Relaxed structures from a DFT study of the aqueous cleavage of the Sc-O bond of Sc(OH)2(H2O)-OSi(OH)3 (a cluster model of a silicate of Sc) by acid hydrolysis with H3O⁺; 3 further explicit waters, hydrolysis

They can include metastable forms and fragments. Learned potentials proposed many of the starting structures.

The reactants' complex (16 H, 11 O, 1 Sc and 1 Si atoms, charge +1, singlet), relaxed in B3LYP-D4 in a continuum of water:
29
pbc="F F F"
O -2.42 2.48 -1.714
Si -1.455 1.759 -0.592
O -2.491 1.342 0.63
O -0.335 2.862 -0.056
O -0.677 0.468 -1.079
Sc 0.477 -1.137 -0.865
O -1.134 -2.387 -0.021
O 0.381 -1.927 -2.644
O 1.917 -2.78 -0.31
O 2.261 0.128 -1.175
O 1.964 1.774 0.923
O -1.818 -0.87 2.08
O 0.827 -0.699 1.331
H -2.002 2.885 -2.488
H -3.086 2.013 0.997
H -0.634 3.747 0.202
H -1.567 -1.97 0.77
H 0.746 -2.759 -2.972
H 2.478 -2.687 0.476
H 2.472 -3.187 -0.994
H -1.845 -2.66 -0.622
H 2.349 0.812 -0.46
H 3.123 -0.312 -1.248
H 1.189 2.316 0.64
H 2.579 2.37 1.375
H -2.335 -1.043 2.88
H -2.18 -0.046 1.673
H 1.237 0.191 1.432
H -0.02 -0.682 1.832

The products' complex (16 H, 11 O, 1 Sc and 1 Si atoms, charge +1, singlet), relaxed in B3LYP-D4 in a continuum of water:
29
pbc="F F F"
O -3.241 -0.774 -4.061
Si -2.255 -0.537 -2.78
O -2.488 1.01 -2.344
O -0.657 -0.784 -3.185
O -2.563 -1.616 -1.606
Sc 0.043 0.259 0.701
O 1.051 -0.587 -1.063
O -0.795 1.648 -0.45
O 1.34 -1.197 1.805
O 1.784 1.6 1.079
O 3.47 0.239 2.726
O -1.464 -1.029 0.7
O -0.584 1.044 2.677
H -3.289 -1.656 -4.459
H -1.864 1.331 -1.614
H -0.293 -0.249 -3.908
H 0.496 -0.695 -1.879
H -0.318 2.453 -0.7
H 2.141 -0.841 2.259
H 0.919 -1.819 2.419
H 1.528 -1.423 -0.942
H 2.519 1.256 1.642
H 2.191 2.066 0.332
H 4.371 -0.004 2.457
H 3.541 0.508 3.656
H -2.159 -1.438 -0.696
H -1.637 -1.699 1.376
H -0.261 1.915 2.959
H -1.529 1.02 2.901
